[r2SCAN] monoclinic SrZnPuO5 [C2/c, No. 15]: hole mass (along b) = 16 m_e, hole mass (at 17° from a) = 26 m_e